First-principles data

HSE06 predicts that Ti2SSeTe2 [Pm, No. 6] (remark: doubtful: it includes the strain energy of another functional's geometry) has an enthalpy of formation of -1.11 eV/atom.
PET-MAD-S 1.6 (machine-learned potential) predicts that Al5Nb [P6322, No. 182] has a bulk modulus B of 108 GPa.
PET-MAD-S 1.6 (machine-learned potential) predicts that Sc2TaRu3Si3 [Amm2] has a G_Hill of 105.6 GPa, a VRH-averaged elastic modulus E of 263.0 GPa, a Voigt-Reuss-Hill Poisson ratio ν_VRH of 0.245, a longitudinal sound velocity vl (polycrystalline) of 6.231 km s⁻¹, a polycrystalline transverse sound velocity of 3.619 km s⁻¹ and a Debye temperature from elastic wave velocities of 484.0 K.
PBEsol predicts that LaRhSn3 [I4mm] (remark: without LO-TO splitting) has a maximum zone-center phonon frequency (no LO-TO splitting) of 236 cm-1.
r2SCAN+rVV10 gives Ti3TeSe5 [P31m, No. 157] a calculated energy band gap of 0.00 eV.
r2SCAN gives NiTi3 [P4/mmm, No. 123] a mean atomic volume of 15.1 Å³/atom.
HISS+SOC predicts that η-AuSn4 [Ccce] (-1.6% biaxial strain in the (010) plane) (remark: doubtful) has an E(ε) − E(0) of 3.805 meV atom⁻¹.
vdW-DF-cx gives La2Pd2SiAs [P-6m2] a density of states within about 0.2 eV of the Fermi energy of 0.539 states/eV per atom.
PBEsol gives Ru2W3Ta2 [R-3m, No. 166] a density of states within about 0.2 eV of the Fermi energy of 0.842 states/eV per atom, a G_Hill of 103.6 GPa, a VRH-averaged elastic modulus E of 277.6 GPa, an elastic stiffness c11 of 436.7 GPa, an elastic stiffness c12 of 237.8 GPa and an elastic stiffness c13 of 191.6 GPa.
r2SCAN+D3(BJ) gives ScClIBr [C2] a reciprocal of the direction-averaged inverse hole effective mass of 1.079 mₑ, a max. Γ phonon freq. (computed cell) of 316.5 cm-1 and a mixing enthalpy with respect to C2/m ScClI2 and C2/m ScClBr2 of 4.098 meV atom⁻¹.
SCAN+rVV10 predicts that Al2C [P63/mmc, No. 194] has a mean atomic volume of 13.0 Å³/atom.
r2SCAN gives GaIrTiMg [F-43m, No. 216] a reciprocal of the direction-averaged inverse hole effective mass of 0.675 mₑ, a G_Hill of 63.58 GPa, a VRH-averaged elastic modulus E of 168.7 GPa, an elastic stiffness c11 of 195.1 GPa and an elastic stiffness c12 of 145.8 GPa.
r2SCAN gives ScBiO4 [C2/c] an enthalpy of formation of -2.10 eV/atom.
PET-MAD-S 1.6 (machine-learned potential) predicts that Ba2P [I4/mmm] has an elastic stiffness c44 of 14.86 GPa, a Voigt-Reuss-Hill Poisson ratio ν_VRH of 0.252, a longitudinal sound velocity vl (polycrystalline) of 3.494 km s⁻¹, a polycrystalline transverse sound velocity of 2.013 km s⁻¹ and a Debye temperature from elastic wave velocities of 202.9 K.
PBEsol gives TiNb2Si2 [P4/mbm] (remark: without LO-TO splitting) a maximum zone-center phonon frequency (no LO-TO splitting) of 487 cm-1.
PET-OMAD-S (machine-learned potential) gives ZnRhY [Cmcm, No. 63] a bulk modulus B of 107 GPa.
AM05 gives Ga4BAs5 [I-4m2] a calculated lowest direct band-gap energy E_dir of 0.519 eV.
HLE17 gives IrNaTe2 [R3m, No. 160] an electron effective mass of 0.26 mₑ.
r2SCAN predicts that Be2SrBa3As4 [Cm, No. 8] has a density of 4.579 g cm⁻³, an average nearest-neighbor distance ⟨dNN⟩ of 2.658 Å, an a-axis length of 18.33 Å, a cell parameter along the b axis of 4.208 Å, a c-axis lattice parameter of 7.688 Å and a β angle of the conventional unit cell of 90.63 deg.
HSE06 predicts that Cd5S4Se [I-4] has a calculated energy band gap of 1.99 eV.
MACE-MPA-0 (machine-learned potential) predicts that K4OBrI [I4mm, No. 107] has a lowest zone-centre optic mode frequency (negative when imaginary) of 44.96 cm-1.
r2SCAN-L gives Ag6SrF8 [R-3, No. 148] an electron effective mass of 0.71 mₑ.
HSE06 predicts that Ca4N2ClI [P-6m2, No. 187] (remark: without LO-TO splitting) has a maximum zone-center phonon frequency (no LO-TO splitting) of 497 cm-1.
PET-OMAD-S+D3(BJ) (machine-learned potential) predicts that NaICl2 [P63/mmc] has an enthalpy of formation of -1.18 eV/atom.
SG4 predicts that Ca4NaB3N6 [Im-3m, No. 229] has a mean atomic volume of 13.3 Å³/atom.
r2SCAN+D3(BJ) predicts that SnGa2MgAs4 [I-42m, No. 121] has a reciprocal of the direction-averaged inverse hole effective mass of 0.155 mₑ.
r2SCAN predicts that Sn2Sb2Se5 [Cm] has a mean atomic volume of 28.7 Å³/atom.
LDA predicts that V2Se [P4/nmm, No. 129] (same cell size and shape as V2Te) has a density of states within about 0.2 eV of the Fermi energy of 0.855 states/eV per atom.
BEEF-vdW predicts that TaNbMo8 [Cmmm] (+1% biaxial strain in the (001) plane) has an E(ε) − E(0) of 3.151 meV atom⁻¹ and an avg. in-plane stress (+ = tension) of 3.488 GPa.
SCAN+rVV10 predicts that AuYSe2 [R-3m, No. 166] has a calculated energy band gap of 1.65 eV.
LDA gives AuCuBa2O4 [P4/mmm, No. 123] (-3% biaxial (100) strain at constant perpendicular cell length) a density of states within about 0.2 eV of the Fermi energy of 0.653 states/eV per atom and a largest single-site spin moment (m_max) of 0.000 Bohr magnetons.
PBEsol gives NbTiO4 [I-4m2, No. 119] (+2% axial strain along [001] at fixed cross-section) a lowest zone-centre optic mode frequency (negative when imaginary) of 114.0 cm-1.